Computed values

Within a collision-limit estimate on r²SCAN-D4//PBE0-D3(BJ), the gas-phase reaction AlCl2(OSiH3) → AlCl2 + OSiH3 (remark: not checked against measurements) is found to have a maximum possible log10 k∞ at 200 °C, k∞ in s⁻¹ of -39.6, a maximum possible log10 k∞ at 300 °C, k∞ in s⁻¹ of -29.5 and a maximum possible log10 k∞ at 400 °C, k∞ in s⁻¹ of -22.4.
the gas-phase reaction VF4 → VF3 + F was studied in a collision-limit estimate on PBE0-D3(BJ) (remark: not checked against measurements), where its maximum possible log10 k∞ at 200 °C, k∞ in s⁻¹ equals -31.3, its maximum possible log10 k∞ at 300 °C, k∞ in s⁻¹ equals -22.8 and its maximum possible log10 k∞ at 400 °C, k∞ in s⁻¹ equals -16.9.
the gas-phase reaction TaI2 → TaI + I was studied in a collision-limit estimate on CCSD(T)//PBE0-D3(BJ) (remark: not checked against measurements; a ground state's spin is unsure; spin-orbit coupling is treated only roughly), where its maximum possible log10 k∞ at 200 °C, k∞ in s⁻¹ equals -26.6, its maximum possible log10 k∞ at 300 °C, k∞ in s⁻¹ equals -19.2 and its maximum possible log10 k∞ at 400 °C, k∞ in s⁻¹ equals -13.9.
the gas-phase reaction SnMeF3 → SnF3 + Me was studied in a collision-limit estimate on ωB97M(2)//PBE0-D3(BJ) (remark: not checked against measurements), where its maximum possible log10 k∞ at 200 °C, k∞ in s⁻¹ equals -15.5, its maximum possible log10 k∞ at 300 °C, k∞ in s⁻¹ equals -9.6 and its maximum possible log10 k∞ at 400 °C, k∞ in s⁻¹ equals -5.5.
the gas-phase reaction IrCp(CO)2 → IrCp(CO) + CO was studied in a collision-limit estimate on r²SCAN-D4//PBE0-D3(BJ) (remark: not checked against measurements; a ground state's spin is unsure), where its maximum possible log10 k∞ at 200 °C, k∞ in s⁻¹ equals -14.4, its maximum possible log10 k∞ at 300 °C, k∞ in s⁻¹ equals -8.7 and its maximum possible log10 k∞ at 400 °C, k∞ in s⁻¹ equals -4.6.
the gas-phase reaction InF3(OMe2) → InF3 + Me2O was studied in a collision-limit estimate on CCSD(T)//PBE0-D3(BJ) (remark: not checked against measurements), where its maximum possible log10 k∞ at 200 °C, k∞ in s⁻¹ equals 4.1, its maximum possible log10 k∞ at 300 °C, k∞ in s⁻¹ equals 6.4 and its maximum possible log10 k∞ at 400 °C, k∞ in s⁻¹ equals 8.0.
the gas-phase reaction BCl2(OSiH3) → BCl(OSiH3) + Cl was studied in a collision-limit estimate on r²SCAN-D4//PBE0-D3(BJ) (remark: not checked against measurements), where its maximum possible log10 k∞ at 200 °C, k∞ in s⁻¹ equals -36.5, its maximum possible log10 k∞ at 300 °C, k∞ in s⁻¹ equals -27.2 and its maximum possible log10 k∞ at 400 °C, k∞ in s⁻¹ equals -20.6.
Within a collision-limit estimate on CCSD(T)//PBE0-D3(BJ), the gas-phase reaction RuF5 → RuF4 + F (remark: not checked against measurements) is found to have a maximum possible log10 k∞ at 200 °C, k∞ in s⁻¹ of -8.3, a maximum possible log10 k∞ at 300 °C, k∞ in s⁻¹ of -3.9 and a maximum possible log10 k∞ at 400 °C, k∞ in s⁻¹ of -0.8.
Within a collision-limit estimate on r²SCAN-D4//PBE0-D3(BJ), the gas-phase reaction Pd(triaz)2 → Pd(triaz) + triaz (triaz: 1,3-diisopropyltriazenido) (remark: not checked against measurements) is found to have a maximum possible log10 k∞ at 200 °C, k∞ in s⁻¹ of -12.4, a maximum possible log10 k∞ at 300 °C, k∞ in s⁻¹ of -6.3 and a maximum possible log10 k∞ at 400 °C, k∞ in s⁻¹ of -2.0.
the gas-phase reaction W(vtms)(CO)5 → W(CO)5 + SiMe3(vinyl) (vtms: vinyltrimethylsilane) was studied in a collision-limit estimate on CCSD(T)//PBE0-D3(BJ) (remark: not checked against measurements), where its maximum possible log10 k∞ at 200 °C, k∞ in s⁻¹ equals 3.2, its maximum possible log10 k∞ at 300 °C, k∞ in s⁻¹ equals 6.1 and its maximum possible log10 k∞ at 400 °C, k∞ in s⁻¹ equals 8.1.
the gas-phase reaction Cr(hfac)3 → Cr(hfac)2 + hfac (hfac: hexafluoroacetylacetonato) was studied in a collision-limit estimate on ωB97M(2)//PBE0-D3(BJ) (remark: not checked against measurements), where its maximum possible log10 k∞ at 200 °C, k∞ in s⁻¹ equals -16.2, its maximum possible log10 k∞ at 300 °C, k∞ in s⁻¹ equals -9.5 and its maximum possible log10 k∞ at 400 °C, k∞ in s⁻¹ equals -4.8.
the gas-phase reaction HfF2(OH)2 → HfF(OH)2 + F was studied in a collision-limit estimate on ωB97M(2)//PBE0-D3(BJ) (remark: not checked against measurements), where its maximum possible log10 k∞ at 200 °C, k∞ in s⁻¹ equals -55.9, its maximum possible log10 k∞ at 300 °C, k∞ in s⁻¹ equals -43.3 and its maximum possible log10 k∞ at 400 °C, k∞ in s⁻¹ equals -34.4.
Within a collision-limit estimate on ωB97M-V//PBE0-D3(BJ), the gas-phase reaction SnCl2(NMe2)2 → SnCl(NMe2)2 + Cl (remark: not checked against measurements) is found to have a maximum possible log10 k∞ at 200 °C, k∞ in s⁻¹ of -22.5, a maximum possible log10 k∞ at 300 °C, k∞ in s⁻¹ of -15.4 and a maximum possible log10 k∞ at 400 °C, k∞ in s⁻¹ of -10.5.
the gas-phase reaction CoCp(CO)(N2) → CoCp(N2) + CO was studied in a collision-limit estimate on PBE0-D3(BJ) (remark: not checked against measurements; a ground state's spin is unsure), where its maximum possible log10 k∞ at 200 °C, k∞ in s⁻¹ equals 5.9, its maximum possible log10 k∞ at 300 °C, k∞ in s⁻¹ equals 8.1 and its maximum possible log10 k∞ at 400 °C, k∞ in s⁻¹ equals 9.7.
Within a collision-limit estimate on PBE0-D3(BJ), the gas-phase reaction GaMeF2 → GaF2 + Me (remark: not checked against measurements) is found to have a maximum possible log10 k∞ at 200 °C, k∞ in s⁻¹ of -17.2, a maximum possible log10 k∞ at 300 °C, k∞ in s⁻¹ of -11.1 and a maximum possible log10 k∞ at 400 °C, k∞ in s⁻¹ of -6.8.
Within a collision-limit estimate on PBE0-D3(BJ), the gas-phase reaction WCl4 → WCl3 + Cl (remark: not checked against measurements) is found to have a maximum possible log10 k∞ at 200 °C, k∞ in s⁻¹ of -23.6, a maximum possible log10 k∞ at 300 °C, k∞ in s⁻¹ of -16.5 and a maximum possible log10 k∞ at 400 °C, k∞ in s⁻¹ of -11.5.
Within a collision-limit estimate on ωB97M(2)//PBE0-D3(BJ), the gas-phase reaction CrO → Cr + O (remark: not checked against measurements) is found to have a maximum possible log10 k∞ at 200 °C, k∞ in s⁻¹ of -36.5, a maximum possible log10 k∞ at 300 °C, k∞ in s⁻¹ of -27.5 and a maximum possible log10 k∞ at 400 °C, k∞ in s⁻¹ of -21.2.
the gas-phase reaction BF(OH)2 → B(OH)2 + F was studied in a collision-limit estimate on ωB97M(2)//PBE0-D3(BJ) (remark: not checked against measurements), where its maximum possible log10 k∞ at 200 °C, k∞ in s⁻¹ equals -60.0, its maximum possible log10 k∞ at 300 °C, k∞ in s⁻¹ equals -46.5 and its maximum possible log10 k∞ at 400 °C, k∞ in s⁻¹ equals -37.0.
Within a collision-limit estimate on ωB97M-V//PBE0-D3(BJ), the gas-phase reaction GeCpMe3 → GeMe3 + Cp (remark: not checked against measurements) is found to have a maximum possible log10 k∞ at 200 °C, k∞ in s⁻¹ of -10.2, a maximum possible log10 k∞ at 300 °C, k∞ in s⁻¹ of -5.0 and a maximum possible log10 k∞ at 400 °C, k∞ in s⁻¹ of -1.3.
the gas-phase reaction Cu(tfac) → Cu + tfac (tfac: trifluoroacetylacetonato) was studied in a collision-limit estimate on ωB97M(2)//PBE0-D3(BJ) (remark: not checked against measurements), where its maximum possible log10 k∞ at 200 °C, k∞ in s⁻¹ equals -22.6, its maximum possible log10 k∞ at 300 °C, k∞ in s⁻¹ equals -15.7 and its maximum possible log10 k∞ at 400 °C, k∞ in s⁻¹ equals -10.8.
Within a collision-limit estimate on ωB97M(2)//PBE0-D3(BJ), the gas-phase reaction Sn(OiPr)2 → Sn(OiPr) + OiPr (remark: not checked against measurements) is found to have a maximum possible log10 k∞ at 200 °C, k∞ in s⁻¹ of -19.9, a maximum possible log10 k∞ at 300 °C, k∞ in s⁻¹ of -13.0 and a maximum possible log10 k∞ at 400 °C, k∞ in s⁻¹ of -8.1.
the gas-phase reaction LiF → Li + F was studied in a collision-limit estimate on ωB97M(2)//PBE0-D3(BJ) (remark: not checked against measurements), where its maximum possible log10 k∞ at 200 °C, k∞ in s⁻¹ equals -46.5, its maximum possible log10 k∞ at 300 °C, k∞ in s⁻¹ equals -35.7 and its maximum possible log10 k∞ at 400 °C, k∞ in s⁻¹ equals -28.1.
Within a collision-limit estimate on ωB97M-V//PBE0-D3(BJ), the gas-phase reaction Si(NMe2)(OiPr)3 → Si(NMe2)(OiPr)2 + OiPr (remark: not checked against measurements) is found to have a maximum possible log10 k∞ at 200 °C, k∞ in s⁻¹ of -37.5, a maximum possible log10 k∞ at 300 °C, k∞ in s⁻¹ of -27.3 and a maximum possible log10 k∞ at 400 °C, k∞ in s⁻¹ of -20.1.
Within a collision-limit estimate on r²SCAN-D4//PBE0-D3(BJ), the gas-phase reaction BMe2(NHtBu) → BMe2 + NHtBu (remark: not checked against measurements) is found to have a maximum possible log10 k∞ at 200 °C, k∞ in s⁻¹ of -34.8, a maximum possible log10 k∞ at 300 °C, k∞ in s⁻¹ of -25.1 and a maximum possible log10 k∞ at 400 °C, k∞ in s⁻¹ of -18.4.